Within DFT (PBEsol), ordered Al₀.₅In₀.₅VO₄ (C2/m) (remark: doubtful) is found to have a m_h* (harmonic average over directions) of 1.975 m0.

ordered Cd₀.₈Zn₀.₂S₀.₈Se₀.₂ (R3m) was studied in r²SCAN+D4, where its m_h* (harmonic average over directions) equals 0.354 m0.

Within DFT-LDA, ordered HfS₀.₅Se₁.₅ (Pmn2₁) is found to have a m_h* (harmonic average over directions) of 0.253 m0.

Al₅GaSi₆P₆ (Cm) was studied in r²SCAN+D4, where its m_h* (harmonic average over directions) equals 0.317 m0 and its mixing energy relative to AlSiP and GaSiP in the R3m structure equals -2.547 meV per atom.

Within DFT (PBEsol), Zn2SeTe (I-42d) is found to have a m_h* (harmonic average over directions) of 0.221 m0, a modulus of rigidity (Hill average) of 26.30 GPa, a Young's modulus E in the Hill approximation of 68.38 GPa, an elastic tensor component C11 of 79.32 GPa and an elastic tensor component C12 of 45.68 GPa.

Ag3TaSSe3 (R3m) was studied in BEEF-vdW, where its m_h* (harmonic average over directions) equals 0.752 m0.

SnZrBr₆ (R3̄) was studied in rMS-RPBEl, where its m_h* (harmonic average over directions) equals 1.338 m0.

K2SBr6 (Fm-3m) was studied in WC (remark: doubtful), where its m_h* (harmonic average over directions) equals 0.931 m0.